DFT results

At the r²SCAN level, interstitial Ni in Fe2Co3 in I4/mmm (remark: with the framework broken) shows a binding energy of a single interstitial Ni atom of -4.58 eV.

According to r2SCAN+rVV10, the nickel interstitial in Cd4SeS3 in Pmn21, no. 31 has a binding energy of a single interstitial Ni atom of -1.80 eV, a V(host + one Ni atom) − V(host) of 10.1 Å³ and a total magnetic moment of the cell with one extra Ni atom relative to the pristine cell of 0.00 μ_B.

At the r2SCAN+rVV10 level, the nickel interstitial in wurtzite MgTe shows a binding energy of a single interstitial Ni atom of -1.91 eV, a V(host + one Ni atom) − V(host) of -1.0 Å³ and a total magnetic moment of the cell with one extra Ni atom relative to the pristine cell of 0.00 μ_B.

According to r²SCAN, the nickel interstitial in Ti5VC5 in C2/m, no. 12 has a binding energy of a single interstitial Ni atom of -2.59 eV, a V(host + one Ni atom) − V(host) of 9.0 Å³ and a total magnetic moment of the cell with one extra Ni atom relative to the pristine cell of 0.00 μ_B.

At the r2SCAN+rVV10 level, the nickel interstitial in MgHg3Te4 in P-43m, no. 215 (remark: may include the filling of a band) shows a binding energy of a single interstitial Ni atom of -1.43 eV.

According to r²SCAN, the nickel interstitial in Nb3AlC2 in P63/mmc, no. 194 has a binding energy of a single interstitial Ni atom of 0.10 eV, a V(host + one Ni atom) − V(host) of 6.1 Å³ and a total magnetic moment of the cell with one extra Ni atom relative to the pristine cell of 0.00 μ_B.

According to r²SCAN, interstitial Ni in HfO2 in Pca21 has a binding energy of a single interstitial Ni atom of -4.10 eV, a V(host + one Ni atom) − V(host) of 7.8 Å³ and a total magnetic moment of the cell with one extra Ni atom relative to the pristine cell of 0.00 μ_B.

At the r²SCAN level, the nickel interstitial in TiVC in I-42d, no. 122 shows a binding energy of a single interstitial Ni atom of -1.04 eV, a V(host + one Ni atom) − V(host) of 7.4 Å³ and a total magnetic moment of the cell with one extra Ni atom relative to the pristine cell of 0.00 μ_B.

According to r²SCAN, the nickel interstitial in Sc3MoN4 in P2/c, no. 13 (remark: with the framework broken) has a binding energy of a single interstitial Ni atom of -4.67 eV.

According to r²SCAN, the nickel interstitial in Ruddlesden-Popper Ba2ZrO4 in I4/mmm, no. 139 has a binding energy of a single interstitial Ni atom of -3.02 eV, a V(host + one Ni atom) − V(host) of 10.0 Å³ and a total magnetic moment of the cell with one extra Ni atom relative to the pristine cell of 0.00 μ_B.

According to r²SCAN, the nickel interstitial in Sr3Sn5 in Cmcm, no. 63 has a binding energy of a single interstitial Ni atom of -0.83 eV, a V(host + one Ni atom) − V(host) of 24.6 Å³ and a total magnetic moment of the cell with one extra Ni atom relative to the pristine cell of 0.00 μ_B.

At the r²SCAN level, the nickel interstitial in Sr2Pt4Si2As in I-4m2, no. 119 shows a binding energy of a single interstitial Ni atom of -0.71 eV, a V(host + one Ni atom) − V(host) of 18.9 Å³ and a total magnetic moment of the cell with one extra Ni atom relative to the pristine cell of 1.06 μ_B.